Simulation summary

With HSE06 on r2SCAN+rVV10 geometries, we obtain for polar orthorhombic ZrO2 (space group 29) with cation-site Gd at 6.25% and compensating O vacancies on 1.56% of the O sublattice ((001) film, -2% biaxial strain, one Zr30Gd2O63 SQS, lowest-barrier unconstrained switching path found, 32 f.u.) (remark: not checked against measurements) a transition-state energy for polarization switching, relative to the initial polar state of 18.6 meV per formula unit.
Calculations on ZrO2 in the polar orthorhombic Pca2_1 structure with Gd replacing 6.25% and Si replacing 3.12% of the cations, charge-balanced by vacancies on 1.56% of the O sites (zero stress, one Zr29Gd2SiO63 SQS supercell, coherent switching, oxygen moving across the cation planes, Pbcm pathway) with GGA-PBEsol (remark: not checked against measurements) yield a transition-state energy for polarization switching, relative to the initial polar state of 120.8 meV per formula unit, an energy of the polarization-reversed state with respect to the starting state, for a fixed dopant arrangement of 10.3 meV per formula unit and a Ps = ΔP/2 along the c axis of 71.1 μC cm⁻².
Calculations on HfO2 in the polar orthorhombic Pca2_1 structure with Y replacing 12.5% and Ge replacing 6.25% of the cations, charge-balanced by vacancies on 3.12% of the O sites (all stresses relaxed to zero, one SQS model Hf26Y4Ge2O62, homogeneous (not domain-wall) switching with polar and spacer layers swapped) with r²SCAN (remark: not checked against measurements) yield a transition-state energy for polarization switching, relative to the initial polar state of 37.4 meV per formula unit, an energy of the polarization-reversed state with respect to the starting state, for a fixed dopant arrangement of 11.8 meV per formula unit and a Ps = ΔP/2 along the c axis of 40.1 μC cm⁻².
Calculations on polar orthorhombic (Pca21) ZrO2 with Ti on 6.25% of the cation sites ((111) film at -3% biaxial strain, one quasi-random Zr30Ti2O64 cell, lowest unconstrained path found for polarization reversal in 32 formula units) with LDA (remark: not checked against measurements; the path passes a structure below both polar states) yield a transition-state energy for polarization switching, relative to the initial polar state of 12.5 meV per formula unit.
With LDA, we obtain for polar orthorhombic (Pca21) HfO2 with Ti on 6.25% of the cation sites ((001) film with εxx = εyy = -2% in the film plane, one Hf30Ti2O64 SQS supercell, homogeneous reversal via space group Pbcm, O atoms traversing the cation planes) (remark: not checked against measurements) a transition-state energy for polarization switching, relative to the initial polar state of 127.6 meV per formula unit, an energy of the polarization-reversed state with respect to the starting state, for a fixed dopant arrangement of 0.2 meV per formula unit and a Ps = ΔP/2 along the c axis of 66.6 μC cm⁻².
Calculations on polar orthorhombic ZrO2 (space group 29) with cation-site Ca at 6.25% and compensating O vacancies on 3.12% of the O sublattice (stress-free, one Zr30Ca2O62 SQS, most favourable unconstrained ferroelectric reversal path identified in a cell of 32 f.u.) with GGA-PBEsol (remark: not checked against measurements; the polar phase is strongly distorted) yield a transition-state energy for polarization switching, relative to the initial polar state of 20.6 meV per formula unit.
With r²SCAN, we obtain for boron-doped wurtzite AlN (16.7% of cation sites) ((0001) film, +3% biaxial strain, one Al40B8N48 SQS, lowest-barrier unconstrained switching path found, 48 f.u.) (remark: not checked against measurements) a transition-state energy for polarization switching, relative to the initial polar state of 69.5 meV per formula unit.
With GGA-PBEsol, we obtain for polar orthorhombic ZrO2 (space group 29) with cation-site Pb at 3.12% and compensating O vacancies on 1.56% of the O sublattice (all stresses relaxed to zero, one SQS model Zr31PbO63, homogeneous (not domain-wall) switching with polar and spacer layers swapped) (remark: not checked against measurements) a transition-state energy for polarization switching, relative to the initial polar state of 47.6 meV per formula unit, an energy of the polarization-reversed state with respect to the starting state, for a fixed dopant arrangement of 24.5 meV per formula unit and a Ps = ΔP/2 along the c axis of 50.0 μC cm⁻².
With LDA, we obtain for boron-doped wurtzite GaN (12.5% of cation sites) (stress-free, one Ga42B6N48 SQS, homogeneous ferroelectric reversal along the path through the layered-hexagonal nonpolar reference) (remark: not checked against measurements) a transition-state energy for polarization switching, relative to the initial polar state of 428.9 meV per formula unit and an energy of the polarization-reversed state with respect to the starting state, for a fixed dopant arrangement of 0.8 meV per formula unit.
Calculations on polar orthorhombic HfO2 (space group 29) with cation-site Mn at 6.25% and compensating O vacancies on 3.12% of the O sublattice (all stresses relaxed to zero, one SQS model Hf30Mn2O62, homogeneous (not domain-wall) switching with polar and spacer layers swapped) with r²SCAN (remark: not checked against measurements) yield a transition-state energy for polarization switching, relative to the initial polar state of 72.5 meV per formula unit, an energy of the polarization-reversed state with respect to the starting state, for a fixed dopant arrangement of 38.0 meV per formula unit and a Ps = ΔP/2 along the c axis of 46.8 μC cm⁻².
With HSE06 on r2SCAN+rVV10 geometries, we obtain for polar orthorhombic (Pca21) HfO2 with Si on 3.12% of the cation sites (stress-free, one Hf31SiO64 SQS, most favourable unconstrained ferroelectric reversal path identified in a cell of 32 f.u.) (remark: not checked against measurements) a transition-state energy for polarization switching, relative to the initial polar state of 26.2 meV per formula unit.
With HSE06 on r2SCAN+rVV10 geometries, we obtain for polar orthorhombic HfO2 (space group 29) with cation-site Nd at 6.25% and compensating O vacancies on 1.56% of the O sublattice (stress-free, one Hf30Nd2O63 SQS, most favourable unconstrained ferroelectric reversal path identified in a cell of 32 f.u.) (remark: not checked against measurements) a transition-state energy for polarization switching, relative to the initial polar state of 58.2 meV per formula unit.
With r2SCAN+rVV10, we obtain for polar orthorhombic HfO2 (space group 29) with cation-site Sr at 3.12% and compensating O vacancies on 1.56% of the O sublattice ((111) film, -1% biaxial strain, one Hf31SrO63 SQS, lowest-barrier unconstrained switching path found, 32 f.u.) (remark: not checked against measurements) a transition-state energy for polarization switching, relative to the initial polar state of 38.9 meV per formula unit.
With HSE06 on r2SCAN+rVV10 geometries, we obtain for polar orthorhombic Hf0.5Zr0.5O2 (space group 29) with cation-site La at 6.25% and compensating O vacancies on 1.56% of the O sublattice (film orientation (001), biaxial strain -1%, one Hf15Zr15La2O63 SQS, switching path: uniform, via tetragonal) (remark: not checked against measurements; the tetragonal structure is distorted) a transition-state energy for polarization switching, relative to the initial polar state of 55.2 meV per formula unit.
With r²SCAN, we obtain for polar orthorhombic (Pca21) HfO2 with Ce on 6.25% of the cation sites ((111) film, -3% biaxial strain, one Hf30Ce2O64 SQS, lowest-barrier unconstrained switching path found, 32 f.u.) (remark: not checked against measurements; the path passes a structure below both polar states; the saddle is unconfirmed) a transition-state energy for polarization switching, relative to the initial polar state of 15.9 meV per formula unit.
Calculations on polar orthorhombic (space group No. 29, Pca2_1) Hf0.5Zr0.5O2 containing W on 6.25% of cation sites and compensating cation-site vacancies on 3.12% of cation sites (stress-free, one Zr15Hf14W2O64 SQS, most favourable unconstrained ferroelectric reversal path identified in a cell of 32 f.u.) with LDA (remark: not checked against measurements) yield a transition-state energy for polarization switching, relative to the initial polar state of 27.1 meV per formula unit.
Calculations on polar orthorhombic (Pca21) HfO2 with B on 6.25% of the cation sites and compensating vacancies on 1.56% of the O sites (stress-free, one quasi-random Hf30B2O63 cell, uniform polarization reversal through the tetragonal structure) with r²SCAN (remark: not checked against measurements; the tetragonal structure is distorted) yield a transition-state energy for polarization switching, relative to the initial polar state of 78.1 meV per formula unit, an energy of the polarization-reversed state with respect to the starting state, for a fixed dopant arrangement of 16.6 meV per formula unit and a Ps = ΔP/2 along the c axis of 46.6 μC cm⁻².
Calculations on polar orthorhombic ZrO2 (space group 29) with cation-site Sr at 3.12% and compensating O vacancies on 1.56% of the O sublattice ((111) film with εxx = εyy = -1% in the film plane, one Zr31SrO63 SQS supercell, homogeneous reversal via space group Pbcm, O atoms traversing the cation planes) with LDA (remark: not checked against measurements) yield a transition-state energy for polarization switching, relative to the initial polar state of 125.6 meV per formula unit, an energy of the polarization-reversed state with respect to the starting state, for a fixed dopant arrangement of -0.7 meV per formula unit and a Ps = ΔP/2 along the c axis of 63.5 μC cm⁻².
Calculations on polar o-ZrO2 co-doped with cation-site Gd (6.25%) and anion-site F (3.12%) (stress-free, one Zr30Gd2O62F2 SQS, most favourable unconstrained ferroelectric reversal path identified in a cell of 32 f.u.) with r2SCAN+rVV10 (remark: not checked against measurements) yield a transition-state energy for polarization switching, relative to the initial polar state of 35.1 meV per formula unit.
With HSE06 on r2SCAN+rVV10 geometries, we obtain for wurtzite GaN with In on 16.7% of the cation sites (stress-free, one quasi-random Ga40In8N48 cell, lowest unconstrained path found for polarization reversal in 48 formula units) (remark: not checked against measurements) a transition-state energy for polarization switching, relative to the initial polar state of 110.6 meV per formula unit.
Calculations on boron-doped wurtzite GaN (8.33% of cation sites) ((0001) film with εxx = εyy = +1% in the film plane, one Ga44B4N48 SQS supercell, all dipoles reversed together via the layered hexagonal structure) with r²SCAN (remark: not checked against measurements) yield a transition-state energy for polarization switching, relative to the initial polar state of 439.4 meV per formula unit and an energy of the polarization-reversed state with respect to the starting state, for a fixed dopant arrangement of -0.1 meV per formula unit.
With r²SCAN, we obtain for Si-doped, O-deficient polar orthorhombic Pca2_1 Hf0.5Zr0.5O2 with Si on 6.25% of cation sites and uncompensated vacancies on 3.12% of O sites (zero stress, single Hf15Zr15Si2O62 SQS, homogeneous polarization switching via the tetragonal phase) (remark: not checked against measurements; the polar phase is strongly distorted) a transition-state energy for polarization switching, relative to the initial polar state of 54.1 meV per formula unit, an energy of the polarization-reversed state with respect to the starting state, for a fixed dopant arrangement of 53.9 meV per formula unit and a Ps = ΔP/2 along the c axis of 37.2 μC cm⁻².
With HSE06 on r2SCAN+rVV10 geometries, we obtain for boron-doped wurtzite Ga0.75Sc0.25N (16.7% of cation sites) (stress-free, one Ga28Sc12B8N48 SQS, most favourable unconstrained ferroelectric reversal path identified in a cell of 48 f.u.) (remark: not checked against measurements) a transition-state energy for polarization switching, relative to the initial polar state of 27.9 meV per formula unit.
With GGA-PBEsol, we obtain for yttrium-doped wurtzite AlN (50% of cation sites) (stress-free, one Al24Y24N48 SQS, most favourable unconstrained ferroelectric reversal path identified in a cell of 48 f.u.) (remark: not checked against measurements) a transition-state energy for polarization switching, relative to the initial polar state of 29.7 meV per formula unit.